Relaxed structures from a DFT study of interstitial He at the coherent twin boundary on (111) in BAs (F-43m); a rotation twin

They can include metastable forms, forms that only their symmetry keeps from distorting, and reference structures, such as a clean host or a free molecule. Many lattices were held, and may come from another functional. Learned potentials proposed many of the starting structures, and made any amorphous part.

A periodic cell with the fault and a point defect at one site (144 As, 144 B and 1 He atoms), relaxed in r2SCAN:
289
Lattice="10.1538 -5.8623 0 0 11.7246 0 0 0 33.2042" pbc="T T T"
As 0.001 0.001 2.049
As 6.768 0.001 2.05
As 3.384 5.862 2.049
As 5.077 -2.931 2.05
As 8.461 -2.931 2.05
As 3.384 0 2.052
As 1.692 2.931 2.052
As 5.076 2.931 2.052
As 8.462 2.932 2.051
As -0.001 5.863 2.05
As 6.769 5.863 2.05
As 1.692 8.793 2.05
B 6.769 -3.908 2.741
B 1.692 -0.977 2.741
B 5.077 -0.977 2.741
B 8.46 -0.976 2.74
B 0 1.955 2.741
B 3.385 1.954 2.744
B 6.769 1.955 2.741
B 1.692 4.886 2.741
B 5.077 4.886 2.741
B 8.463 4.887 2.74
B 0 7.817 2.741
B 3.385 7.815 2.74
As 6.769 -3.908 4.814
As 10.153 -3.907 4.813
As 1.692 -0.978 4.814
As 5.076 -0.978 4.814
As 8.459 -0.975 4.811
As 3.384 1.954 4.818
As 6.77 1.955 4.814
As 1.691 4.886 4.813
As 5.078 4.886 4.813
As 8.464 4.887 4.811
As 0 7.816 4.814
As 3.384 7.814 4.811
B 8.461 -4.884 5.505
B 6.769 -1.954 5.505
B 10.149 -1.951 5.499
B 1.69 0.976 5.506
B 5.078 0.976 5.506
B 8.462 0.978 5.505
B 3.384 3.911 5.506
B 6.774 3.911 5.5
B 1.692 6.839 5.505
B 5.078 6.839 5.505
B 0 9.77 5.505
B 3.385 9.765 5.499
As 8.46 -4.883 7.577
As 6.767 -1.956 7.577
As 10.139 -1.946 7.568
As 1.683 0.972 7.576
As 5.086 0.972 7.576
As 8.462 0.979 7.577
As 3.384 3.919 7.576
As 6.783 3.917 7.568
As 1.69 6.839 7.577
As 5.079 6.839 7.577
As 0.001 9.769 7.577
As 3.384 9.754 7.568
B 8.457 -2.93 8.27
B 3.384 -0.037 8.263
B 6.775 -0.003 8.269
B 10.151 0.003 8.269
B 1.66 2.95 8.263
B 5.109 2.95 8.263
B 8.465 2.932 8.27
B 3.385 5.869 8.269
B 6.772 5.865 8.269
B 10.148 5.859 8.269
B 1.691 8.79 8.27
B 5.078 8.79 8.269
He 3.385 1.954 9.258
As 8.456 -2.929 10.365
As 3.384 -0.045 10.377
As 6.771 -0.001 10.363
As 10.149 0.004 10.365
As 8.467 2.933 10.365
As 1.653 2.953 10.377
As 5.115 2.954 10.377
As 3.384 5.865 10.364
As 6.773 5.866 10.365
As 10.151 5.861 10.364
As 1.691 8.788 10.365
As 5.078 8.788 10.365
B 8.462 -4.883 11.061
B 6.766 -1.955 11.061
B 10.134 -1.943 11.073
B 1.689 0.975 11.056
B 5.079 0.975 11.056
B 8.46 0.98 11.061
B 3.384 3.911 11.056
B 6.788 3.919 11.073
B 1.69 6.837 11.061
B 5.079 6.837 11.061
B 3.384 9.748 11.073
B 0.002 9.77 11.061
As 8.462 -4.884 13.131
As 6.768 -1.954 13.131
As 10.148 -1.951 13.138
As 1.692 0.977 13.127
As 5.078 0.977 13.127
As 8.461 0.978 13.131
As 3.385 3.909 13.127
As 6.775 3.912 13.138
As 1.692 6.839 13.131
As 5.078 6.839 13.131
As 0.001 9.77 13.131
As 3.385 9.764 13.138
B 6.769 -3.908 13.822
B 1.692 -0.978 13.821
B 5.076 -0.978 13.821
B 8.458 -0.975 13.826
B 0 1.955 13.821
B 3.384 1.954 13.817
B 6.769 1.955 13.821
B 1.692 4.885 13.821
B 5.077 4.885 13.821
B 8.465 4.887 13.826
B 0 7.816 13.822
B 3.385 7.812 13.826
As 6.769 -3.908 15.894
As 1.693 -0.977 15.894
As 5.077 -0.976 15.894
As 8.46 -0.976 15.896
As 0 1.955 15.894
As 3.385 1.954 15.891
As 6.769 1.954 15.894
As 1.693 4.885 15.894
As 5.077 4.886 15.894
As 8.464 4.887 15.896
As 0 7.817 15.894
As 3.385 7.814 15.896
B 5.077 -2.931 16.584
B 8.461 -2.931 16.585
B 0.001 0.001 16.586
B 3.385 0.001 16.583
B 6.768 0.001 16.586
B 1.693 2.931 16.584
B 5.077 2.931 16.584
B 8.462 2.931 16.585
B 0 5.863 16.585
B 3.385 5.861 16.586
B 6.769 5.863 16.585
B 1.692 8.793 16.584
As 5.077 -2.931 18.657
As 8.462 -2.931 18.657
As 0.001 0.001 18.658
As 3.385 0.001 18.656
As 6.769 0.001 18.658
As 1.693 2.932 18.656
As 5.077 2.932 18.657
As 8.462 2.932 18.657
As 0 5.863 18.657
As 3.385 5.862 18.658
As 6.769 5.863 18.657
As 1.692 8.794 18.657
B 8.462 -4.885 19.347
B 3.385 -1.953 19.347
B 6.769 -1.954 19.347
B 1.693 0.978 19.348
B 5.077 0.978 19.348
B 8.461 0.977 19.347
B 0 3.909 19.347
B 3.385 3.908 19.348
B 6.769 3.909 19.347
B 1.692 6.84 19.347
B 5.077 6.84 19.347
B 0 9.771 19.347
As 8.462 -4.885 21.419
As 3.385 -1.953 21.419
As 6.77 -1.954 21.419
As 1.693 0.978 21.419
As 5.077 0.978 21.419
As 8.462 0.978 21.419
As 0.001 3.909 21.419
As 3.385 3.909 21.419
As 6.77 3.909 21.419
As 1.693 6.84 21.419
As 5.077 6.84 21.419
As 0 9.771 21.419
B 6.769 -3.908 22.11
B 1.692 -0.977 22.11
B 5.077 -0.977 22.109
B 8.462 -0.977 22.11
B 0 1.955 22.109
B 3.385 1.955 22.11
B 6.769 1.955 22.11
B 1.693 4.886 22.109
B 5.077 4.886 22.11
B 8.462 4.886 22.11
B 0 7.817 22.11
B 3.385 7.817 22.109
As 6.77 -3.908 24.18
As 1.693 -0.976 24.18
As 5.077 -0.976 24.18
As 8.462 -0.976 24.18
As 0 1.955 24.18
As 3.385 1.955 24.181
As 6.77 1.955 24.18
As 1.693 4.886 24.18
As 5.077 4.886 24.18
As 8.462 4.886 24.18
As 0.001 7.817 24.18
As 3.385 7.817 24.18
B 5.077 -2.931 24.872
B 8.462 -2.931 24.872
B 0 0 24.872
B 3.385 0 24.872
B 6.769 0.001 24.872
B 1.692 2.932 24.872
B 5.077 2.932 24.872
B 8.462 2.932 24.872
B 0 5.863 24.872
B 3.385 5.863 24.872
B 6.769 5.863 24.872
B 1.693 8.794 24.872
As 5.077 -2.931 26.966
As 8.462 -2.931 26.965
As 0 0 26.966
As 3.385 0 26.965
As 6.769 0 26.965
As 1.692 2.932 26.965
As 5.077 2.932 26.966
As 8.462 2.931 26.965
As 0 5.863 26.966
As 3.385 5.863 26.965
As 6.769 5.863 26.965
As 1.692 8.794 26.965
B 6.77 -3.908 27.661
B 1.693 -0.977 27.661
B 5.077 -0.977 27.661
B 8.462 -0.977 27.661
B 0 1.955 27.661
B 3.385 1.955 27.661
B 6.769 1.955 27.661
B 1.693 4.886 27.661
B 5.077 4.886 27.661
B 8.462 4.886 27.661
B 0 7.817 27.661
B 3.385 7.817 27.661
As 6.769 -3.908 29.73
As 1.692 -0.977 29.73
As 5.077 -0.977 29.73
As 8.461 -0.977 29.73
As 0 1.954 29.73
As 3.385 1.954 29.729
As 6.769 1.954 29.73
As 1.692 4.885 29.73
As 5.077 4.886 29.73
As 8.461 4.885 29.73
As 0 7.817 29.73
As 3.384 7.817 29.73
B 8.462 -4.885 30.42
B 3.385 -1.954 30.42
B 6.769 -1.954 30.42
B 1.693 0.978 30.42
B 5.077 0.978 30.42
B 8.462 0.977 30.42
B 0 3.909 30.42
B 3.385 3.908 30.42
B 6.769 3.908 30.42
B 1.692 6.84 30.42
B 5.077 6.84 30.42
B 0 9.771 30.42
As 8.461 -4.885 32.492
As 3.384 -1.954 32.492
As 6.769 -1.954 32.492
As 1.693 0.977 32.492
As 5.077 0.977 32.492
As 8.461 0.977 32.492
As 0 3.908 32.492
As 3.384 3.908 32.492
As 6.769 3.909 32.492
As 1.692 6.84 32.492
As 5.077 6.839 32.492
As 0 9.771 32.492
B 5.077 -2.931 33.182
B 8.461 -2.931 33.182
B 0 0.001 33.182
B 3.385 0.001 33.183
B 6.769 0.001 33.182
B 1.693 2.931 33.183
B 5.077 2.931 33.183
B 8.462 2.932 33.183
B 0 5.863 33.182
B 3.385 5.862 33.182
B 6.769 5.863 33.182
B 1.692 8.794 33.182

A periodic cell with the fault and a point defect at one site (144 As, 144 B and 1 He atoms), relaxed in r2SCAN:
289
Lattice="10.1538 -5.8623 0 0 11.7246 0 0 0 33.2042" pbc="T T T"
As 8.465 -2.935 2.052
As 3.387 -0.003 2.05
As 6.771 -0.003 2.051
As 1.695 2.928 2.052
As 5.079 2.928 2.051
As 8.464 2.928 2.051
As 0.003 5.858 2.05
As 3.388 5.86 2.051
As 6.773 5.86 2.05
As 1.695 8.79 2.051
As 5.08 8.79 2.051
As 0.003 11.722 2.052
B 5.078 -0.979 2.74
B 8.464 -0.98 2.742
B 0.003 1.951 2.745
B 3.387 1.951 2.742
B 6.772 1.951 2.742
B 1.695 4.882 2.742
B 5.081 4.883 2.74
B 8.465 4.882 2.742
B 0.002 7.812 2.74
B 3.387 7.814 2.742
B 6.772 7.814 2.742
B 1.695 10.744 2.742
As 6.771 -3.909 4.814
As 5.077 -0.978 4.811
As 8.463 -0.978 4.814
As 0.002 1.952 4.819
As 3.388 1.953 4.814
As 6.771 1.952 4.814
As 1.696 4.884 4.814
As 5.082 4.885 4.811
As 8.464 4.882 4.814
As 0.002 7.812 4.812
As 3.387 7.815 4.814
As 1.694 10.745 4.814
B 3.386 -1.956 5.505
B 6.767 -1.953 5.5
B 1.697 0.974 5.507
B 5.079 0.976 5.505
B 8.463 0.975 5.505
B 0.003 3.909 5.506
B 3.392 3.909 5.5
B 6.772 3.906 5.506
B 1.695 6.838 5.505
B 5.079 6.838 5.505
B 8.462 6.836 5.507
B 0.002 9.764 5.5
As 6.756 -1.946 7.569
As 1.704 0.97 7.576
As 5.08 0.978 7.577
As 8.462 0.976 7.577
As 0.002 3.918 7.576
As 3.401 3.916 7.568
As 6.772 3.906 7.578
As 1.697 6.838 7.577
As 5.078 6.84 7.577
As 8.455 6.833 7.577
As 0.002 9.753 7.569
As 3.385 9.768 7.577
B 8.432 -2.913 8.263
B 3.393 -0.004 8.269
B 6.769 0.002 8.27
B 1.726 2.949 8.263
B 5.083 2.931 8.27
B 8.462 2.926 8.27
B 0.003 5.868 8.269
B 3.39 5.865 8.27
B 6.767 5.858 8.269
B 1.695 8.789 8.27
B 5.075 8.793 8.27
B 0.003 11.687 8.263
He 0.003 1.953 9.26
As 5.074 -2.93 10.366
As 8.426 -2.909 10.378
As 3.389 -0.002 10.364
As 6.767 0.003 10.365
As 5.085 2.932 10.366
As 8.463 2.926 10.366
As 1.734 2.953 10.377
As 0.002 5.865 10.364
As 3.391 5.865 10.365
As 6.769 5.861 10.364
As 1.696 8.788 10.365
As 0.003 11.68 10.377
B 6.752 -1.944 11.073
B 1.697 0.975 11.056
B 5.078 0.979 11.061
B 8.462 0.975 11.062
B 0.003 3.912 11.056
B 3.406 3.919 11.073
B 6.774 3.907 11.061
B 1.697 6.837 11.062
B 5.08 6.842 11.061
B 8.461 6.837 11.057
B 0.002 9.748 11.073
B 3.384 9.769 11.062
As 8.464 -4.886 13.128
As 3.386 -1.954 13.131
As 6.766 -1.95 13.138
As 1.696 0.977 13.127
As 5.079 0.978 13.131
As 8.463 0.977 13.132
As 0.003 3.909 13.127
As 3.393 3.912 13.138
As 6.773 3.908 13.131
As 1.695 6.838 13.131
As 5.08 6.84 13.131
As 0.003 9.763 13.138
B 6.771 -3.908 13.821
B 1.694 -0.977 13.821
B 5.076 -0.975 13.826
B 8.464 -0.977 13.822
B 0.003 1.954 13.817
B 3.387 1.955 13.822
B 6.771 1.954 13.822
B 1.695 4.885 13.822
B 5.083 4.887 13.826
B 8.465 4.884 13.821
B 0.003 7.812 13.826
B 3.387 7.816 13.822
As 6.773 -3.908 15.894
As 1.695 -0.977 15.894
As 5.078 -0.976 15.897
As 8.465 -0.977 15.894
As 0.003 1.954 15.891
As 3.388 1.954 15.894
As 6.772 1.954 15.894
As 1.695 4.885 15.894
As 5.082 4.887 15.896
As 8.465 4.885 15.894
As 0.003 7.814 15.896
As 3.388 7.817 15.894
B 5.08 -2.931 16.585
B 8.465 -2.932 16.584
B 0.003 0 16.584
B 3.386 0 16.586
B 6.772 0 16.585
B 1.695 2.931 16.584
B 5.08 2.932 16.585
B 8.465 2.931 16.585
B 0.003 5.861 16.586
B 3.388 5.863 16.585
B 6.774 5.863 16.586
B 1.695 8.793 16.585
As 5.08 -2.931 18.657
As 8.465 -2.931 18.657
As 0.003 0 18.656
As 3.387 0 18.658
As 6.772 0 18.657
As 1.696 2.931 18.656
As 5.08 2.931 18.657
As 8.465 2.931 18.657
As 0.003 5.862 18.658
As 3.388 5.863 18.657
As 6.773 5.863 18.658
As 1.696 8.794 18.657
B 8.465 -4.885 19.348
B 3.388 -1.954 19.348
B 6.772 -1.954 19.347
B 1.695 0.977 19.348
B 5.08 0.977 19.348
B 8.465 0.977 19.348
B 0.003 3.908 19.348
B 3.387 3.908 19.347
B 6.772 3.908 19.348
B 1.695 6.839 19.347
B 5.08 6.839 19.348
B 0.003 9.771 19.347
As 8.464 -4.885 21.42
As 3.387 -1.954 21.42
As 6.772 -1.954 21.419
As 1.695 0.977 21.42
As 5.08 0.977 21.42
As 8.464 0.977 21.42
As 0.003 3.907 21.419
As 3.387 3.908 21.419
As 6.772 3.908 21.42
As 1.695 6.839 21.419
As 5.08 6.839 21.42
As 0.003 9.77 21.419
B 6.772 -3.908 22.11
B 1.695 -0.977 22.11
B 5.08 -0.977 22.11
B 8.464 -0.978 22.11
B 0.002 1.953 22.11
B 3.387 1.954 22.11
B 6.772 1.954 22.11
B 1.695 4.885 22.11
B 5.079 4.885 22.11
B 8.464 4.885 22.11
B 0.003 7.816 22.11
B 3.387 7.816 22.11
As 6.772 -3.909 24.181
As 1.695 -0.978 24.18
As 5.08 -0.978 24.18
As 8.464 -0.978 24.181
As 0.003 1.953 24.18
As 3.387 1.953 24.181
As 6.772 1.953 24.181
As 1.695 4.884 24.181
As 5.08 4.884 24.181
As 8.464 4.884 24.181
As 0.003 7.815 24.18
As 3.387 7.815 24.181
B 5.08 -2.932 24.872
B 8.464 -2.933 24.872
B 0.002 -0.001 24.872
B 3.387 -0.002 24.872
B 6.772 -0.001 24.872
B 1.695 2.93 24.872
B 5.08 2.93 24.872
B 8.464 2.93 24.872
B 0.003 5.861 24.872
B 3.387 5.861 24.872
B 6.772 5.861 24.872
B 1.695 8.792 24.872
As 5.08 -2.934 26.966
As 8.464 -2.933 26.966
As 0.003 -0.002 26.966
As 3.387 -0.002 26.966
As 6.772 -0.003 26.966
As 1.695 2.929 26.966
As 5.08 2.929 26.966
As 8.464 2.929 26.966
As 0.003 5.86 26.966
As 3.388 5.86 26.966
As 6.772 5.86 26.966
As 1.695 8.791 26.966
B 6.772 -3.91 27.662
B 1.695 -0.979 27.661
B 5.08 -0.979 27.662
B 8.464 -0.979 27.661
B 0.003 1.952 27.661
B 3.388 1.952 27.661
B 6.772 1.952 27.661
B 1.695 4.883 27.661
B 5.08 4.883 27.662
B 8.464 4.883 27.661
B 0.003 7.814 27.662
B 3.388 7.814 27.661
As 5.079 -0.98 29.73
As 8.464 -0.98 29.73
As 0.002 1.951 29.73
As 3.387 1.951 29.73
As 6.772 1.951 29.73
As 1.695 4.882 29.73
As 5.079 4.882 29.73
As 8.464 4.882 29.73
As 0.003 7.814 29.73
As 3.387 7.813 29.73
As 6.771 7.813 29.73
As 1.695 10.745 29.73
B 6.772 -1.957 30.421
B 1.695 0.974 30.42
B 5.08 0.974 30.42
B 8.464 0.974 30.42
B 0.003 3.905 30.42
B 3.387 3.905 30.421
B 6.772 3.905 30.42
B 1.695 6.836 30.42
B 5.079 6.836 30.42
B 8.464 6.836 30.42
B 0.002 9.768 30.421
B 3.387 9.768 30.42
As 6.772 -1.958 32.493
As 1.694 0.974 32.492
As 5.079 0.974 32.492
As 8.464 0.973 32.492
As 0.002 3.904 32.492
As 3.387 3.905 32.493
As 6.771 3.905 32.492
As 1.694 6.836 32.492
As 5.079 6.836 32.492
As 8.464 6.836 32.492
As 0.002 9.767 32.493
As 3.386 9.767 32.492
B 8.464 -2.935 33.184
B 3.387 -0.003 33.182
B 6.772 -0.003 33.183
B 1.694 2.928 33.184
B 5.079 2.928 33.183
B 8.464 2.928 33.183
B 0.003 5.858 33.182
B 3.387 5.859 33.183
B 6.772 5.859 33.183
B 1.695 8.79 33.183
B 5.079 8.79 33.183
B 0.003 11.722 33.184

A periodic cell with the fault and a point defect at one site (144 As, 144 B and 1 He atoms), relaxed in r2SCAN:
289
Lattice="10.1538 -5.8623 0 0 11.7246 0 0 0 33.2042" pbc="T T T"
He 1.694 0.979 1.36
As 8.459 -2.929 2.055
As 3.436 -0.029 2.074
As 6.778 -0.001 2.054
As 10.151 0.009 2.054
As 5.08 2.934 2.056
As 8.456 2.925 2.054
As 1.693 2.99 2.074
As 10.104 5.834 2.074
As 3.387 5.871 2.054
As 6.761 5.861 2.054
As 1.693 8.791 2.055
As 5.083 8.787 2.054
B 8.466 -0.975 2.746
B 6.769 1.951 2.746
B 10.151 1.958 2.746
B 5.073 4.887 2.746
B 3.388 7.82 2.746
B 6.771 7.813 2.746
B 10.143 -3.9 2.755
B 5.106 -0.993 2.757
B 3.397 1.962 2.755
B 1.693 4.919 2.757
B 8.434 4.87 2.757
B 1.693 10.735 2.755
As 6.769 -3.909 4.82
As 10.151 -3.906 4.823
As 5.084 -0.98 4.827
As 8.463 -0.976 4.82
As 3.388 1.956 4.823
As 6.769 1.953 4.82
As 1.692 4.893 4.827
As 5.076 4.886 4.82
As 8.455 4.882 4.827
As -0.001 7.818 4.82
As 3.385 7.818 4.82
As 1.693 10.745 4.823
B 3.387 -1.954 5.513
B 6.774 -1.956 5.515
B 1.693 0.978 5.508
B 5.079 0.977 5.513
B 8.462 0.978 5.511
B 0.001 3.911 5.513
B 3.385 3.911 5.513
B 6.766 3.907 5.515
B 10.152 3.908 5.513
B 1.692 6.845 5.515
B 5.077 6.84 5.511
B 8.46 6.839 5.513
As 8.461 -4.886 7.583
As 3.386 -1.954 7.583
As 6.771 -1.955 7.584
As 1.692 0.978 7.58
As 5.078 0.977 7.583
As 8.461 0.977 7.582
As 0 3.91 7.583
As 3.384 3.91 7.583
As 6.767 3.907 7.584
As 10.153 3.908 7.583
As 1.692 6.842 7.584
As 5.077 6.839 7.582
B 5.078 -2.931 8.274
B 8.463 -2.931 8.275
B 0 0.001 8.273
B 3.385 0.001 8.273
B 6.77 0 8.274
B 1.692 2.932 8.273
B 5.076 2.931 8.275
B 8.461 2.931 8.275
B 0 5.864 8.274
B 3.384 5.864 8.274
B 6.769 5.862 8.274
B 1.692 8.795 8.275
As 5.077 -2.931 10.368
As 8.462 -2.931 10.368
As 0 0.001 10.367
As 3.384 0.001 10.366
As 6.769 0 10.367
As 1.692 2.932 10.366
As 5.076 2.931 10.368
As 8.461 2.931 10.368
As 0 5.863 10.367
As 3.384 5.863 10.367
As 6.769 5.863 10.367
As 1.692 8.794 10.368
B 8.461 -4.885 11.063
B 3.384 -1.953 11.063
B 6.769 -1.954 11.063
B 1.692 0.978 11.062
B 5.077 0.977 11.063
B 8.461 0.977 11.063
B 0 3.909 11.063
B 3.384 3.909 11.063
B 6.769 3.908 11.063
B 1.692 6.84 11.063
B 5.077 6.84 11.063
B 0 9.771 11.063
As 8.462 -4.885 13.131
As 3.385 -1.954 13.131
As 6.77 -1.954 13.131
As 1.693 0.977 13.131
As 5.077 0.977 13.131
As 8.462 0.977 13.131
As 0 3.908 13.131
As 3.384 3.909 13.131
As 6.769 3.908 13.131
As 1.692 6.84 13.131
As 5.077 6.84 13.131
As 0 9.771 13.131
B 6.769 -3.908 13.821
B 1.692 -0.977 13.821
B 5.077 -0.977 13.821
B 8.462 -0.977 13.821
B 0 1.954 13.821
B 3.385 1.954 13.821
B 6.769 1.954 13.821
B 1.692 4.886 13.821
B 5.077 4.885 13.821
B 8.461 4.885 13.821
B 0 7.817 13.821
B 3.385 7.817 13.821
As 6.77 -3.908 15.892
As 1.693 -0.977 15.892
As 5.078 -0.977 15.893
As 8.462 -0.977 15.893
As 0.001 1.954 15.892
As 3.385 1.954 15.892
As 6.77 1.954 15.892
As 1.693 4.886 15.893
As 5.077 4.886 15.893
As 8.462 4.886 15.892
As 0.001 7.817 15.892
As 3.385 7.817 15.893
B 5.078 -2.931 16.583
B 8.462 -2.931 16.583
B 0 0 16.583
B 3.385 0 16.583
B 6.77 0 16.583
B 1.693 2.931 16.583
B 5.077 2.931 16.583
B 8.462 2.932 16.583
B 0 5.863 16.583
B 3.385 5.863 16.583
B 6.77 5.863 16.583
B 1.693 8.794 16.583
As 5.078 -2.931 18.655
As 8.462 -2.931 18.655
As 0.001 0 18.655
As 3.385 0 18.655
As 6.77 0 18.654
As 1.693 2.932 18.655
As 5.078 2.932 18.655
As 8.462 2.932 18.654
As 0.001 5.863 18.655
As 3.386 5.863 18.654
As 6.77 5.863 18.654
As 1.693 8.794 18.655
B 8.462 -4.885 19.345
B 3.385 -1.954 19.345
B 6.77 -1.954 19.345
B 1.693 0.977 19.345
B 5.078 0.977 19.345
B 8.462 0.977 19.345
B 0.001 3.909 19.345
B 3.385 3.909 19.345
B 6.77 3.909 19.345
B 1.693 6.84 19.345
B 5.078 6.84 19.345
B 0.001 9.771 19.345
As 8.462 -4.885 21.417
As 3.385 -1.954 21.417
As 6.77 -1.954 21.416
As 1.693 0.977 21.417
As 5.078 0.977 21.416
As 8.462 0.977 21.416
As 0 3.908 21.416
As 3.385 3.908 21.416
As 6.77 3.908 21.417
As 1.693 6.839 21.416
As 5.078 6.839 21.416
As 0 9.771 21.417
B 6.769 -3.908 22.106
B 1.693 -0.977 22.107
B 5.077 -0.977 22.106
B 8.462 -0.977 22.106
B 0 1.954 22.107
B 3.385 1.954 22.106
B 6.77 1.954 22.107
B 1.693 4.885 22.106
B 5.077 4.885 22.106
B 8.462 4.885 22.107
B 0 7.816 22.106
B 3.385 7.816 22.106
As 6.769 -3.908 24.177
As 1.693 -0.977 24.177
As 5.077 -0.977 24.177
As 8.461 -0.977 24.176
As 0 1.954 24.177
As 3.385 1.954 24.177
As 6.77 1.954 24.177
As 1.693 4.885 24.177
As 5.078 4.886 24.177
As 8.462 4.885 24.177
As 0 7.816 24.177
As 3.385 7.816 24.177
B 5.077 -2.931 24.869
B 8.461 -2.931 24.867
B 0 0 24.868
B 3.385 0 24.868
B 6.769 0 24.869
B 1.692 2.931 24.868
B 5.078 2.932 24.867
B 8.462 2.931 24.869
B 0 5.862 24.868
B 3.385 5.862 24.869
B 6.769 5.862 24.869
B 1.692 8.792 24.867
As 5.076 -2.931 26.962
As 8.459 -2.93 26.96
As 0 0 26.961
As 3.385 0 26.961
As 6.769 0.001 26.962
As 1.692 2.932 26.961
As 5.079 2.932 26.96
As 8.462 2.931 26.962
As 0 5.862 26.962
As 3.385 5.862 26.962
As 6.769 5.863 26.962
As 1.692 8.791 26.96
B 6.769 -3.907 27.658
B 10.151 -3.906 27.653
B 5.077 -0.977 27.658
B 8.461 -0.976 27.657
B 3.387 1.956 27.653
B 6.77 1.955 27.657
B 1.692 4.886 27.658
B 5.078 4.886 27.657
B 8.462 4.885 27.658
B 0 7.816 27.657
B 3.385 7.816 27.657
B 1.693 10.745 27.653
As 6.769 -3.907 29.726
As 10.149 -3.905 29.718
As 5.078 -0.977 29.727
As 8.461 -0.976 29.726
As 3.389 1.957 29.718
As 6.77 1.955 29.726
As 1.692 4.886 29.727
As 5.078 4.886 29.726
As 8.461 4.885 29.727
As 0 7.816 29.726
As 3.385 7.816 29.726
As 1.692 10.743 29.718
B 8.46 -4.885 30.416
B 3.386 -1.955 30.416
B 6.77 -1.954 30.419
B 1.693 0.978 30.384
B 5.079 0.978 30.416
B 8.462 0.977 30.418
B -0.001 3.91 30.416
B 3.386 3.91 30.416
B 6.769 3.908 30.419
B 1.693 6.84 30.418
B 5.077 6.84 30.418
B 0 9.769 30.416
As 1.693 0.978 32.43
As 3.389 -1.957 32.489
As 6.771 -1.954 32.492
As 5.082 0.976 32.489
As 8.462 0.978 32.492
As -0.001 3.913 32.489
As 3.386 3.913 32.489
As 6.768 3.908 32.492
As 10.151 3.905 32.489
As 1.693 6.842 32.492
As 5.077 6.84 32.492
As 8.457 6.839 32.489
B 5.08 -2.932 33.183
B 8.464 -2.931 33.184
B 3.398 -0.007 33.173
B 6.773 -0.001 33.184
B 1.693 2.946 33.173
B 5.076 2.931 33.184
B 8.459 2.93 33.184
B 0 5.866 33.183
B 3.385 5.866 33.183
B 6.767 5.862 33.184
B 10.142 5.856 33.173
B 1.693 8.796 33.184
